Computed values

At the DFT (PBEsol) level, the (110) surface of Li2O (Fm-3m) (14.7 Å film) (remark: doubtful: it includes the strain energy of another functional's geometry) shows a surface energy γ of 1.01 J/m². According to DFT (PBE), a (1 0 1)-oriented surface of bismuth oxyselenide (Bi2O2Se) (No. 139) (7.3-Å-thick slab) (remark: doubtful: it includes the strain energy of another functional's geometry) has a surface energy γ of 0.33 J/m². According to DFT (PBEsol), the NiRuSi2 (1 0 0) surface (No. 4) (9.1-Å-thick slab) has a surface energy γ of 2.81 J/m². According to PW91, the wurtzite magnesium selenide (11-20) surface (No. 186) (8.4-Å-thick slab) has a surface energy γ of 0.45 J/m². According to DFT (PBE), the Ni2Ti2GeSi (1 0 0) surface (No. 31) (5.6-Å-thick slab) has a surface energy γ of 2.32 J/m². According to RPBE, the (110) surface of ZrSnSe4 (Imma) (8.2 Å film) (remark: doubtful: it includes the strain energy of another functional's geometry) has a surface energy γ of 0.19 J/m². According to PET-OMAD-S (machine-learned potential), the ScB2N3 (1 0 0) surface (No. 12) (10.9-Å-thick slab) has a surface energy γ of 0.41 J/m². At the DFT-LDA level, the (11-20) surface of SnGeSeTe (R3m) (4.2 Å film) (remark: doubtful: it includes the strain energy of another functional's geometry) shows a surface energy γ of 0.40 J/m². At the DFT (PBE) level, the NiCoGeSi (0 0 1) surface (No. 4) (4.5-Å-thick slab) (remark: doubtful: it includes the strain energy of another functional's geometry) shows a surface energy γ of 0.87 J/m². At the PET-OMAD-S (machine-learned potential) level, the (010) surface of LiInSe2 (Pna21) (4.2 Å film) shows a surface energy γ of 0.37 J/m². According to DFT (PBEsol), the (11-20) surface of ferroelectric LiNbO3 (R3c) (7.7 Å film) has a surface energy γ of 1.22 J/m². At the DFT (r2SCAN) level, a (11-20)-oriented surface of magnesium phosphide (Mg3P2) (No. 164) (12.4-Å-thick slab) (remark: doubtful: it includes the strain energy of another functional's geometry) shows a surface energy γ of 0.97 J/m². At the RPBE level, the Al5GaP2As4 (0 1 0) surface (No. 8) (18.0-Å-thick slab) (remark: doubtful: it includes the strain energy of another functional's geometry) shows a surface energy γ of 0.74 J/m². According to SevenNet-l3i5+D3(BJ) (machine-learned potential), the Zn2MgO3 (0 1 0) surface (No. 44) (19.6-Å-thick slab) has a surface energy γ of 1.21 J/m². At the DFT (PBE) level, a (11-20)-oriented surface of barium antimonate (BaSb2O6) (No. 162) (8.1-Å-thick slab) shows a surface energy γ of 0.97 J/m². According to PBE+D3, the wurtzite cadmium sulphide (10-10) surface (10.9-Å-thick slab) (remark: doubtful: it includes the strain energy of another functional's geometry) has a surface energy γ of 0.50 J/m². At the DFT (PBEsol) level, the HgGeSe2 (1 0 0) surface (No. 31) (9.8-Å-thick slab) shows a surface energy γ of 0.41 J/m². At the WC level, the TiSc2SiO7 (0 1 0) surface (No. 8) (12.9-Å-thick slab) (remark: doubtful: it includes the strain energy of another functional's geometry) shows a surface energy γ of 1.37 J/m². According to DFT (PBEsol), the O3-type sodium chromium disulfide (11-20) surface (No. 166) (5.3-Å-thick slab) has a surface energy γ of 0.84 J/m². At the DFT-LDA level, a (0001)-oriented surface of low quartz (silica) (12.7-Å-thick slab) (remark: doubtful: it includes the strain energy of another functional's geometry) shows a surface energy γ of 2.59 J/m². In experiments on SiO2 (quartz, P3121), the mean surface energy is 0.78 J/m² (powder). At the DFT-LDA level, the (010) surface of Nb2O5 (Pmmn) (6.4 Å film) (remark: doubtful: it includes the strain energy of another functional's geometry) shows a surface energy γ of 1.02 J/m². According to DFT (r2SCAN), a (0 0 1)-oriented surface of karrooite (magnesium dititanate) (5.0-Å-thick slab) has a surface energy γ of 1.48 J/m². According to DFT (PBEsol), the Al3Cu4 (11-20) surface (No. 166) (4.0-Å-thick slab) has a surface energy γ of 1.43 J/m². According to PET-OMAD-S+D3(BJ) (machine-learned potential), the Al3Ga2P2As3 (11-20) surface (No. 160) (4.0-Å-thick slab) has a surface energy γ of 0.93 J/m². At the EAM (force field) level, the hcp cobalt (0001) surface (15.8-Å-thick slab) shows a surface energy γ of 2.31 J/m². Measurements on Co (β (HCP), P63/mmc) find a mean surface energy of 2.1 J/m². At the PET-OMat-S (machine-learned potential) level, the DyMg (1 1 0) surface (No. 221) (5.3-Å-thick slab) shows a surface energy γ of 0.86 J/m². At the DFT (PBEsol) level, the hcp yttrium (10-11) surface (8.2-Å-thick slab) shows a surface energy γ of 1.09 J/m². At the DFT (PBE) level, the ZrHf3O8 (0 1 0) surface (No. 71) (6.9-Å-thick slab) shows a surface energy γ of 0.75 J/m². At the PBE+D3(BJ) level, the SnGa3 (0 1 0) surface (No. 8) (10.5-Å-thick slab) (remark: doubtful: it includes the strain energy of another functional's geometry) shows a surface energy γ of 0.50 J/m². At the PBE+D3(BJ) level, the bcc gold (1 1 0) surface (9.2-Å-thick slab) (remark: doubtful: it includes the strain energy of another functional's geometry) shows a surface energy γ of 1.36 J/m². In the lab, Au (Fm-3m) shows a mean surface energy of 1.4 J/m² (solid-vapor). At the DFT (PBEsol) level, the orthorhombic cadmium stannate (0 1 0) surface (10.0-Å-thick slab) shows a surface energy γ of 0.92 J/m². At the DFT (r2SCAN) level, the Si2CGe (1 1 0) surface (No. 31) (9.2-Å-thick slab) (remark: doubtful: it includes the strain energy of another functional's geometry) shows a surface energy γ of 1.59 J/m².